Calculated properties

clean TiO₂ anatase (101), ordered monolayer of the amine C4H11N (R-NH2 → RNH2*, R = butyl), 2.58 molecules per square nanometre, with 1 in the computational cell | r2SCAN+rVV10 on rev-vdW-DF2 geometries (remark: this kind of calculation missed its lab check; such changes were mostly too negative) | surface-dipole contribution to the work function change on coating (vacuum-level step, no band bending) -1.89 eV
bare W(110), ordered monolayer of the alcohol C4H10O (R-OH → RO* + ½ H2, R = butyl), 4.72 molecules per nm², 1 per cell | rev-vdW-DF2 (remark: this kind of calculation missed its lab check; such changes were mostly too negative) | Φ_coated − Φ_uncoated -2.47 eV
bare Co(0001) substrate, ordered monolayer of the phosphonic acid C2H7O3P (R-PO(OH)2 → RPO3H* + ½ H2, R = ethyl), 4.76 molecules per square nanometre, with 1 in the computational cell | rev-vdW-DF2 (remark: this kind of calculation missed its lab check; such changes were mostly too negative) | Φ_coated − Φ_uncoated -1.69 eV
clean (100) facet of TiN, ordered monolayer of the alkyne C10H18 (R-C≡CH → RCC* + ½ H2, R = octyl), 3.2 molecules per square nanometre, with 2 in the computational cell | BEEF-vdW on rev-vdW-DF2 geometries (remark: this kind of calculation missed its lab check; such changes were mostly too negative) | Φ_coated − Φ_uncoated 0.90 eV
bare (001) surface of the monoclinic polymorph of HfO₂, ordered monolayer of the thiol C12H26S (R-SH → RS* + H*, R = dodecyl, H* on a surface anion), 2.53 molecules per square nanometre, with 2 in the computational cell | r2SCAN+rVV10 on rev-vdW-DF2 geometries (remark: this kind of calculation missed its lab check; such changes were mostly too negative; includes a rearrangement of the surface) | surface-dipole contribution to the work function change on coating (vacuum-level step, no band bending) -0.73 eV
bare (001) surface of the monoclinic polymorph of WO₃, ordered monolayer of the phosphonic acid C6H7O3P (R-PO(OH)2 → RPO3H* + H*, R = phenyl, H* on a surface anion), 1.84 molecules per square nanometre, with 1 in the computational cell | rev-vdW-DF2 (remark: this kind of calculation missed its lab check; such changes were mostly too negative; protons moved, so the layer isn't quite the equation's product) | surface-dipole contribution to the work function change on coating (vacuum-level step, no band bending) -1.24 eV
bare Cu(111), ordered monolayer of the phosphonic acid C2H7O3P (R-PO(OH)2 → RPO3H* + ½ H2, R = ethyl), 4.55 molecules per nm², 1 per cell | optB88-vdW on rev-vdW-DF2 geometries (remark: this kind of calculation missed its lab check; such changes were mostly too negative; noisy by about 0.05 eV) | Φ_coated − Φ_uncoated -1.07 eV
bare wurtzite ZnO(10-10), ordered monolayer of the thiol C18H38S (R-SH → RS* + H*, R = octadecyl, H* on a surface anion), 2.98 molecules per square nanometre, with 1 in the computational cell | rev-vdW-DF2 (remark: this kind of calculation missed its lab check; such changes were mostly too negative) | surface-dipole contribution to the work function change on coating (vacuum-level step, no band bending) -1.18 eV
bare Ru(0001), ordered monolayer of the carboxylic acid C13H10O2 (R-COOH → RCOO* + ½ H2, R = biphenyl-4-yl), 4.54 molecules per nm², 2 per cell | optB88-vdW on rev-vdW-DF2 geometries (remark: this kind of calculation missed its lab check; such changes were mostly too negative; noisy by about 0.05 eV) | Φ_coated − Φ_uncoated -1.96 eV
clean (111) facet of Cu₂O, ordered monolayer of the phosphonic acid C11H23O3P (R-PO(OH)2 → RPO3H* + H*, R = undec-10-enyl, H* on a surface anion), 4.84 molecules per square nanometre, with 3 in the computational cell | rev-vdW-DF2 (remark: this kind of calculation missed its lab check; such changes were mostly too negative; a non-stoichiometric surface may be more stable; not every molecule is bonded to the surface; protons moved, so the layer isn't quite the equation's product; includes a rearrangement of the surface) | surface-dipole contribution to the work function change on coating (vacuum-level step, no band bending) -0.80 eV
H-terminated Si(111) (one H per surface Si atom), ordered monolayer of the alkene C4H8 (Si-H* + R-CH=CH2 → Si-CH2CH2R*, R = ethyl), 3.13 molecules per square nanometre, with 2 in the computational cell | rev-vdW-DF2 (remark: this kind of calculation missed its lab check; such changes were mostly too negative) | surface-dipole contribution to the work function change on coating (vacuum-level step, no band bending) -0.63 eV
alpha-phase Al₂O₃ with a clean exposed (0001) plane, ordered monolayer of the thiol C10H5F17S (R-SH → RS* + H*, R = 1H,1H,2H,2H-perfluorodecyl, H* on a surface anion), 3.41 molecules per square nanometre, with 2 in the computational cell | r2SCAN+rVV10 on rev-vdW-DF2 geometries (remark: this kind of calculation missed its lab check; such changes were mostly too negative) | surface-dipole contribution to the work function change on coating (vacuum-level step, no band bending) 1.00 eV
bare Mo(110) substrate, ordered monolayer of the thiol C11H24S (R-SH → RS* + ½ H2, R = undecyl), 3.58 molecules per square nanometre, with 1 in the computational cell | BEEF-vdW on rev-vdW-DF2 geometries (remark: this kind of calculation missed its lab check; such changes were mostly too negative) | Φ_coated − Φ_uncoated -1.38 eV
β-Si₃N₄(0001) surface bearing 6.0 OH and 6.0 NH per square nanometer, ordered monolayer of the silanetriol C12H28O3Si (O-H* + R-Si(OH)3 → O-Si(OH)2R* + H2O, R = dodecyl), 2 molecules per square nanometre, with 1 in the computational cell | BEEF-vdW on rev-vdW-DF2 geometries (remark: this kind of calculation missed its lab check; such changes were mostly too negative; the silanes aren't cross-linked) | surface-dipole contribution to the work function change on coating (vacuum-level step, no band bending) -1.40 eV
bare Ag(111), ordered monolayer of the thiol C18H38S (R-SH → RS* + ½ H2, R = octadecyl), 4.63 molecules per nm², 1 per cell | rev-vdW-DF2 (remark: this kind of calculation missed its lab check; without the metal adatoms that real thiolates bind; such changes were mostly too negative) | Φ_coated − Φ_uncoated -0.58 eV
bare monoclinic ZrO2(-111), ordered monolayer of the thiol C10H5F17S (R-SH → RS* + H*, R = 1H,1H,2H,2H-perfluorodecyl, H* on a surface anion), 3.38 molecules per nm², 3 per cell | BEEF-vdW on rev-vdW-DF2 geometries (remark: this kind of calculation missed its lab check; such changes were mostly too negative; protons moved, so the layer isn't quite the equation's product) | surface-dipole contribution to the work function change on coating (vacuum-level step, no band bending) 0.49 eV